* β-Si3N4, vacancy–hydrogen defect pair (Va_N–H_i), charge -3, spin 1/2, on the N site with 3 Si at a mean 1.74 Å, about Cs symmetry, nucleus: Si with 3 N at 1.83 Å and 1 Si at 2.38 Å, 2.38 Å from the atom with the most spin, mean of 2 alike: PBEsol on HSE06 geometries net spin within the atom's Voronoi cell 0.182 electrons
* alpha-quartz SiO2, fluorine–vacancy defect pair (FO–VSi), charge -2, spin 1/2, about C1 symmetry, nucleus: Si with 4 O at 1.58 to 1.66 Å, 3.54 Å from the atom with the most spin: PBEsol on HSE06 geometries (remark: HSE06, which gave the structure, may spread the hole too far) net spin within the atom's Voronoi cell 0.018 electrons
* monoclinic HfO2 (P21/c), interstitial Li, charge 0, spin 1/2, about C1 symmetry, nucleus: Hf with 7 O at 2.07 to 2.25 Å, 3.22 Å from the atom with the most spin: PBEsol on HSE06 geometries (remark: this charge is never the stable one) net spin within the atom's Voronoi cell 0.138 electrons
* diamond cubic Si (Fd-3m), Sn on Si's site next to a vacancy of Si, charge +1, spin 1/2, about C2h symmetry, nucleus: Si with 4 Si at 2.35 to 2.36 Å, 3.89 Å from the atom with the most spin, mean of 4 alike: r2SCAN on HSE06 geometries (remark: sensitive to the k-mesh) net spin within the atom's Voronoi cell 0.020 electrons
* zinc-blende SiGe (F-43m), copper interstitial (Cu_i), an ordered alloy, charge 0, spin 1/2, about Td symmetry, nucleus: Si with 4 Ge at 2.40 Å, 7.21 Å from the atom with the most spin, mean of 4 alike: DD-PBE0 on HSE06 geometries (remark: probably depends on the cell's size) net spin within the atom's Voronoi cell 0.003 electrons
* 4H-SiC (P63mc), B on C's site next to interstitial F, 4H polytype, charge +1, spin 1/2, on the quasi-cubic site of C, about Cs symmetry, nucleus: C with 4 Si at 1.84 to 1.91 Å, 2.92 Å from the atom with the most spin: r2SCAN on HSE06 geometries net spin within the atom's Voronoi cell 0.102 electrons
* Si2N2O (Cmc21), C on N's site next to a vacancy of N, charge -1, spin 1/2, about C1 symmetry, nucleus: Si with 1 O at 1.66 Å, 1 N at 1.75 Å and 1 C at 1.76 Å, 2.99 Å from the atom with the most spin: HSE06 net spin within the atom's Voronoi cell 0.167 electrons, site-projected net spin of s character (PAW sphere) 0.028 electrons, site-projected net spin of p character (PAW sphere) 0.046 electrons, integrated d spin density inside the atomic PAW sphere 0.013 electrons